clean (0001) surface of ruthenium, surface Ru atom (bonded to H and 9 Ru; level with the adsorbate-free surface's top heavy atom) beside the adsorbed product of the step SiMe3(NMe2) → SiMe3* + NMe2*, θ = 0.99 nm⁻² / PBEsol ΔSCF on r2SCAN+rVV10 geometries (remark: its lab check passed, but had no case like this; the product may have lower forms) / binding energy E_b of the ruthenium 3d5/2 level with respect to the Fermi energy after calibration to one experimental line 279.69 eV / binding energy offset of the ruthenium 3d5/2 photoemission peak from the substrate's own peak -0.30 eV
clean RuAl(110) surface, surface Ru atom (bonded to 6 Al and 4 Ru, and to C of the adsorbate; 0.1 Å above the adsorbate-free surface's top heavy atom; Ru-Al 2.54 to 2.64 Å, Ru-Ru 2.92 to 3.11 Å, Ru-adsorbate C 2.29 Å) beside reacted W(CO)6 (split into C4O4W (on Al and Ru) and 2 × CO (on Ru)), θ = 1.00 nm⁻² / r2SCAN ΔSCF on r2SCAN+rVV10 geometries (remark: its lab check passed, but had no case like this; its calibration, in a metal, may not carry over; other products may be lower) / binding energy E_b of the ruthenium 3d5/2 level with respect to the Fermi energy after calibration to one experimental line 278.60 eV